Calculated properties

With PET-OMAD-S (machine-learned potential), we obtain for ZrTi₆SnSi₃ in R3m a ΔH_f of -0.67 eV per atom.

With r²SCAN, we obtain for CoNiInSb in P2₁ a ΔH_f of 0.15 eV per atom.

With PBEsol, we obtain for AgSn₂As₃ in Cc a ΔH_f of 0.01 eV per atom.

Calculations on In₄GaAs₄N in I4/m with r²SCAN yield a ΔH_f of 0.02 eV per atom.

With PBEsol, we obtain for PdAu₃Sn₆ in P3m1 a ΔH_f of -0.26 eV per atom.

Calculations on CaPdO3 in Cmcm with MACE-MPA-0 (machine-learned potential) yield a ΔH_f of -1.62 eV per atom.

Calculations on ordered Si₀.₅Ge₀.₂₅Sn₀.₂₅ in P2/m with LDA (remark: doubtful: it includes the strain energy of another functional's geometry) yield a ΔH_f of 0.13 eV per atom.

With r2SCAN+D3(BJ), we obtain for InSbS3 in C2/m a ΔH_f of -0.53 eV per atom.

With MS-B86bl, we obtain for HfPt₂Cu in I4/mmm (remark: doubtful: it includes the strain energy of another functional's geometry) a ΔH_f of -0.92 eV per atom.

With r²SCAN, we obtain for α-Na₂CO₃ a ΔH_f of -1.87 eV per atom. When Na2CO3 (α) is measured, the formation enthalpy is -1130.7 kJ/mol (298 K).

With N12, we obtain for BaAg₅Zn₂ in Immm (remark: doubtful: it includes the strain energy of another functional's geometry) a ΔH_f of -0.03 eV per atom.

Calculations on Cs₈AgAuBr₆ in Immm with MACE-MPA-0 (machine-learned potential) yield a ΔH_f of -1.47 eV per atom.